Computed values

Crystal  Symmetry  Theory  Mean atomic volume [A^3/atom]
ZnCa4Sr3  P4/mmm  DFT (r2SCAN)  42.6